Computed values

Task: estimate the HSE06+D3 result for Ag2ZnSiTe4 (space group I-4).
Answer: magnetic moment 0.00 μB per atom